{"compound": "amorphous indium zinc oxide with an atomic In:Zn ratio of 1:2", "system": "O atom (bonded to 1 In and 3 Zn at 1.96 to 2.21 Å), defect-free, quenched sample 5", "method": "DFT (r2SCAN)", "remark": "such values missed their lab check; a learned potential made the glass", "¹⁷O quadrupolar coupling constant C_Q [MHz]": -1.87, "quadrupole asymmetry parameter η": 0.81}
{"compound": "amorphous indium gallium oxide with an atomic In:Ga ratio of 1:1", "system": "O atom (bonded to 2 In and 1 Ga; 3.32 Å from the defect) at an O vacancy holding one H (charge +1; as H on metal; the missing O was bonded to 1 In and 2 Ga; nearest metals Ga at 1.6 Å, In at 2.1 Å, Ga at 2.1 Å, In at 3.5 Å and Ga at 3.7 Å)", "method": "LAK on r2SCAN geometries", "remark": "such values missed their lab check; a learned potential made the glass", "¹⁷O quadrupolar coupling constant C_Q [MHz]": 4.80}
{"compound": "amorphous InGaZnO4", "system": "O atom (bonded to 2 In and 1 Ga; 2.79 Å from the defect) at an O vacancy holding one H (charge -1; as H on metal; the missing O was bonded to 2 Ga and 1 Zn; nearest metals Ga at 1.5 Å, Ga at 1.5 Å, Zn at 2.0 Å, Zn at 3.8 Å and In at 3.8 Å)", "method": "DFT (r2SCAN)", "remark": "such values missed their lab check; a learned potential made the glass; metals trap two of the electrons, and in HSE06 such forms are almost never as stable as charge +1", "¹⁷O quadrupolar coupling constant C_Q [MHz]": 4.42, "quadrupole asymmetry parameter η": 0.33}
{"compound": "amorphous Ga-Zn oxide (Ga:Zn = 1:1)", "system": "O atom (bonded to 1 Ga and 3 Zn; 3.13 Å from the defect) at an O vacancy holding two H (charge +2; as one H on metal and a hydroxyl; the missing O was bonded to 2 Ga and 1 Zn; nearest metals Ga at 1.7 Å, Ga at 1.9 Å, Zn at 2.3 Å, Zn at 2.7 Å and Ga at 3.4 Å)", "method": "LAK on r2SCAN geometries", "remark": "such values missed their lab check; a learned potential made the glass", "¹⁷O quadrupolar coupling constant C_Q [MHz]": 1.89}
{"compound": "amorphous In-Ga-Zn oxide (In:Ga:Zn = 1:1:4)", "system": "O atom (bonded to 1 Ga and 3 Zn; 3.43 Å from the defect) at an O vacancy with one H 4.2 Å away (charge -1; as H on metal; the missing O was bonded to 4 Zn; the metals nearest to the vacant site are Zn at 1.5 Å, Zn at 1.7 Å, In at 2.1 Å, Zn at 2.7 Å and Zn at 3.3 Å)", "method": "LAK on r2SCAN geometries", "remark": "such values missed their lab check; a learned potential made the glass; it may ionize in a larger cell; metals trap two of the electrons, and in HSE06 such forms are almost never as stable as charge +1", "¹⁷O quadrupolar coupling constant C_Q [MHz]": -2.06}
{"compound": "amorphous gallium zinc oxide with an atomic Ga:Zn ratio of 1:5", "system": "O atom (bonded to 1 Ga and 2 Zn; 3.22 Å from the defect) at interstitial H (charge +1; as a hydroxyl; nearest metals Zn at 2.3 Å, Zn at 2.4 Å, Zn at 2.4 Å, Ga at 2.6 Å and Zn at 3.1 Å)", "method": "LAK on r2SCAN geometries", "remark": "such values missed their lab check; a learned potential made the glass; includes a lasting rearrangement of the glass", "¹⁷O quadrupolar coupling constant C_Q [MHz]": 3.91}
{"compound": "amorphous In-Zn oxide (In:Zn = 5:1)", "system": "O atom (neighbours Zn at 2.05 Å (which has 5 O), In at 2.14 Å (5 O), In at 2.17 Å (6 O), In at 2.17 Å (5 O); 3.39 Å from the defect) at an O vacancy (charge +2; the missing O was bonded to 3 In and 1 Zn; nearest metals Zn at 1.3 Å, In at 2.3 Å, In at 2.4 Å, In at 2.9 Å and Zn at 3.2 Å)", "method": "DFT (r2SCAN)", "remark": "such values missed their lab check; a learned potential made the glass; includes a lasting rearrangement of the glass", "¹⁷O quadrupolar coupling constant C_Q [MHz]": 2.62, "quadrupole asymmetry parameter η": 0.65}
{"compound": "amorphous indium gallium oxide with an atomic In:Ga ratio of 2:1", "system": "O atom (bonded to 3 In; 3.31 Å from the defect) at an O vacancy holding one H (charge +1; as H on metal; the missing O was bonded to 1 In and 2 Ga; nearest metals In at 1.6 Å, Ga at 1.9 Å, Ga at 3.2 Å, In at 3.2 Å and Ga at 3.3 Å)", "method": "LAK on r2SCAN geometries", "remark": "such values missed their lab check; a learned potential made the glass; includes a lasting rearrangement of the glass", "¹⁷O quadrupolar coupling constant C_Q [MHz]": 4.84}
{"compound": "amorphous Ga-Zn oxide (Ga:Zn = 5:1)", "system": "O atom (bonded to 2 Ga and 1 Zn; 2.99 Å from the defect) at an O vacancy (charge +2; the missing O was bonded to 3 Ga; nearest metals Ga at 2.0 Å, Ga at 2.2 Å, Ga at 2.2 Å, Ga at 3.1 Å and Ga at 3.6 Å)", "method": "HSE06 on r2SCAN geometries", "remark": "such values missed their lab check; a learned potential made the glass", "¹⁷O quadrupolar coupling constant C_Q [MHz]": 5.48}
{"compound": "amorphous indium gallium oxide with an atomic In:Ga ratio of 1:5", "system": "O atom (bonded to 3 Ga; 1.35 Å from the defect) at an O vacancy with two H 4.2 and 7.2 Å away (charge +2; as one H on metal and a hydroxyl; the missing O was bonded to 3 Ga; the metals nearest to the vacant site are Ga at 1.9 Å, Ga at 2.2 Å, Ga at 2.3 Å, Ga at 3.0 Å and Ga at 3.0 Å)", "method": "HSE06 on r2SCAN geometries", "remark": "such values missed their lab check; a learned potential made the glass", "¹⁷O quadrupolar coupling constant C_Q [MHz]": 5.11}
{"compound": "amorphous In-Ga-Zn oxide (In:Ga:Zn = 5:1:3)", "system": "O atom (bonded to 4 In; 3.03 Å from the defect) at an O vacancy (charge +2; the missing O was bonded to 2 In and 2 Zn; nearest metals Zn at 1.8 Å, Zn at 2.0 Å, In at 2.4 Å, In at 2.4 Å and Ga at 3.1 Å)", "method": "LAK on r2SCAN geometries", "remark": "such values missed their lab check; a learned potential made the glass; includes a lasting rearrangement of the glass; the sign means little, as η is near 1", "¹⁷O quadrupolar coupling constant C_Q [MHz]": 2.57}
{"compound": "non-crystalline In–Ga–Zn oxide with [In]:[Ga]:[Zn] = 1:3:6", "system": "O atom (bonded to 2 Ga and 1 Zn at 1.82 to 2.05 Å), defect-free, quenched sample 7", "method": "HSE06 on r2SCAN geometries", "remark": "such values missed their lab check; a learned potential made the glass", "¹⁷O quadrupolar coupling constant C_Q [MHz]": 5.60}